Calculated properties

In2O3 in the amorphous state, O atom (neighbours In at 2.04 Å (which has 5 O), In at 2.24 Å (5 O), In at 2.26 Å (6 O), In at 2.29 Å (7 O); 2.7 Å from the defect) at an O vacancy (charge 0; the missing O was bonded to 4 In; nearest metals In at 1.6 Å, In at 1.8 Å, In at 2.4 Å, In at 2.5 Å and In at 3.7 Å) by r²SCAN (remark: such values missed their lab check; a learned potential made the glass) → quadrupole coupling C_Q of ¹⁷O 3.38 MHz, field-gradient asymmetry η 0.38
ZrO2 (Pca2₁) doped with Ce at 6.25% of the cation sublattice, stress-free, one quasi-random Zr30Ce2O64 cell, uniform polarization reversal with oxygen crossing the cation planes, through Pbcm by r²SCAN (remark: the same calculation in r2SCAN+rVV10 missed its lab check; real films switch at far lower fields) → intrinsic coercive field from the path's steepest slope (forward) 14.1 MV/cm, intrinsic coercive field from the path's steepest slope (backward) 14.0 MV/cm